{"compound": "hydroxylated α-cristobalite SiO2(101) with 4.9 single silanols per nm²", "system": "reaction O-Mn(iPr-amd)* + H2 → O-MnH* + HiPr-amd (co-reactant's ligand exchange; following O-H* + Mn(iPr-amd)2 → O-Mn(iPr-amd)* + HiPr-amd; the grafted Mn is bonded to one O and one OH of the surface; iPr-amd = N,N'-diisopropylacetamidinato), 1.63 nm² cell", "method": "ωB97M-V//r²SCAN+rVV10", "remark": "r2SCAN+rVV10 missed its lab check on barriers; a lower path may exist", "Ea (relative to the adsorbed state) [eV]": 1.20, "apparent barrier referenced to separated reactants [eV]": 1.09, "reverse activation energy from the adsorbed products [eV]": 1.12, "energetic span of the reaction path, desorption included (largest rise from any state to a later one) [eV]": 1.57}
{"compound": "clean adatom-covered Ge(111)-(2×2) surface", "system": "reaction PH2C(CH3)3(g) → PH2* + C(CH3)3* (dissociative adsorption; PH2 goes to the Ge rest atom and C(CH3)3 to the Ge adatom) at an adatom and the nearest rest atom (bare Ge and bare Ge), 1.66 nm² cell", "method": "HSE06-D3(BJ)//r²SCAN+rVV10", "remark": "r2SCAN+rVV10 missed its lab check on barriers", "Ea (relative to the adsorbed state) [eV]": 1.70, "apparent barrier referenced to separated reactants [eV]": 0.62, "overall barrier height, largest energy difference between any state and a later, higher one [eV]": 1.70}
{"compound": "Si3N4 (amorphous, surface NH2: 4.3 nm⁻², surface NH: 4.3 nm⁻²)", "system": "etch step (*N)3SiF + HCl(g) → (*N)2SiClF + *NH (HCl breaking the Si-N back bond), at the Si that starts bonded to F at 1.61, N at 1.74, N at 1.74 and N at 1.75 Å, whose 1.74 Å bond breaks, 1.16 nm² cell", "method": "rev-vdW-DF2//r²SCAN+rVV10", "remark": "r2SCAN+rVV10 missed its lab check on barriers; a higher saddle may lie on the way; a proton is already shared or passed in the adsorbed state; its edge-sharing tetrahedra may be unusually reactive; one patch of a glass that a learned potential made; one site of one small amorphous model; the saddle covers only a later part of the step; the surface is metastable, as it has a lower form", "forward barrier from the adsorbed state [eV]": 2.19}
{"compound": "otherwise hydrogen-covered silicon (001)-(2×1) surface", "system": "reaction SiH2Br2(g) → SiH2Br* + Br* (dissociative adsorption) at neighbouring atoms of two dimers in one row (bare Si and bare Si), 2.36 nm² cell", "method": "HSE06-D3(BJ)//r²SCAN+rVV10", "remark": "r2SCAN+rVV10 missed its lab check on barriers; a barrierless path may exist", "Ea (relative to the adsorbed state) [eV]": -0.01, "apparent barrier referenced to separated reactants [eV]": -0.70, "energy barrier of the reverse step [eV]": 2.19, "overall barrier height, largest energy difference between any state and a later, higher one [eV]": 0.00}
{"compound": "clean (110) facet of rutile-structured SnO2", "system": "ligand transfer O* + PF5 → O-PF4* + F*, which hands F to a top Sn atom (originally bonded to 5 O), 1.29 nm² cell", "method": "rev-vdW-DF2//r²SCAN+rVV10", "remark": "not checked against measurements; sensitive to the slab's thickness; the saddle may be that of another motion", "activation energy Ea, referenced to the adsorbed state [eV]": 0.03, "energy of the TS referenced to the separated reactants [eV]": -1.35, "Eb,rev [eV]": 0.06, "maximum energy climb along the reaction path, from any state to a later one [eV]": 0.03}
{"compound": "bare α-Al2O3(1-102)", "system": "etch step *AlCl2 + HCl(g) → *AlCl2-Cl + H (on 1 Cl) (HCl splitting its H-Cl bond; once the site has reacted with 2 HCl), 1.22 nm² cell", "method": "HSE06-D3(BJ)//r²SCAN+rVV10", "remark": "not checked against measurements; a lower path may exist", "forward barrier from the adsorbed state [eV]": 0.80, "ΔE‡ measured from the separated reactants [eV]": 0.08}